crystal, space group, case, functional, remark, defect formation energy [eV]
Ca4Mg, "I4/m, tetragonal", "neutral calcium vacancy, 25-atom cell, Ca-rich", r2SCAN, -, 1.14
Cd5Zn2S7, Cm, "neutral Zn vacancy (site 2 of 2), 28-atom cell, from the pure elements", LDA, doubtful: it includes the strain energy of another functional's geometry, 4.29
Zr5TiN6, P-3m1, "neutral N vacancy (site 1 of 3), 36-atom cell, from the pure elements", PET-OMAD-S (machine-learned potential), -, 3.16
Ca3Cu2Mn2As4, "P-3m1, trigonal", "neutral arsenic vacancy (4-fold site), 33-atom cell, from the pure elements", PBEsol, -, 3.60
LuIr3B2, "P6/mmm, hexagonal", "neutral lutetium vacancy, 36-atom cell, from the pure elements", PBEsol, -, 4.22
ordered NbAs0.125P0.875, "P1, triclinic", "neutral oxygen in an interstitial position, 32-atom cell, from the pure elements", HSE06, doubtful: it includes the strain energy of another functional's geometry, -1.34
BiInSb6Te12, P1, "neutral Sb vacancy (site 1 of 6), 40-atom cell, from the pure elements", r2SCAN+D4, -, 1.82
Si, "P21/m, monoclinic", "neutral monovacancy (site 3 of 9), 36-atom cell, from the pure elements", r2SCAN+rVV10, "doubtful: the cell, or its vacuum, may be too small for this result", 3.15
K2OsBr6, Fm-3m, "neutral H interstitial, 36-atom cell, from the pure elements", r2SCAN, doubtful: the cell's symmetry or starting geometry may have kept it from a lower structure, 2.22
IrCo5Al2, "Amm2, orthorhombic", "neutral iridium vacancy, 32-atom cell, from the pure elements", vdW-DF2, doubtful: it includes the strain energy of another functional's geometry, 0.56
LaOs2B2, "Fddd, orthorhombic", "neutral xenon in an interstitial position, 30-atom cell, from the pure elements", r2SCAN+SOC, doubtful: it includes the strain energy of another functional's geometry, 10.57
NaSeAsS, "Cc, monoclinic", "neutral oxygen in an interstitial position, 32-atom cell, from the pure elements", SevenNet-l3i5 (machine-learned potential), -, -0.71
CaMg2Au2, P4/mmm, "neutral Au-on-Ca antisite, 30-atom cell, from the pure elements", AM05, doubtful: it includes the strain energy of another functional's geometry, 2.82
MgPt2Ga, "P63/mmc, hexagonal", "neutral magnesium vacancy, 32-atom cell, from the pure elements", r2SCAN, doubtful, 3.08
NiAg2Al3, "P-6m2, hexagonal", "neutral aluminum vacancy (3-fold site), 24-atom cell, from the pure elements", PBEsol, -, 1.73
ordered Cd0.5Zn0.5Se, "I-42d, tetragonal", "neutral zinc-on-cadmium antisite defect, 32-atom cell, from the pure elements", LDA, -, -0.19